DFT results

Task: estimate the r2SCAN meta-GGA result for orthorhombic LaYCu2In6 [Amm2, no. 38].
Answer: average distance between Y and its 16 nearest neighbours 3.535 Å